Task: estimate the r²SCAN result for Ag1 Au1 Pd4 Sn4 in Pm.
Answer: mean distance d_avg of the 11 nearest atoms from the Ag site 2.974 Å